DFT results

DFT-r2SCAN predicts that hexagonal Lu2O3 has a second-order elastic constant C11 of 281 GPa, a second-order elastic constant C12 of 160 GPa, a second-order elastic constant C13 of 112 GPa, a second-order elastic constant C33 of 204 GPa, a second-order elastic constant C44 of 90.9 GPa and a second-order elastic constant C14 of 61.7 GPa.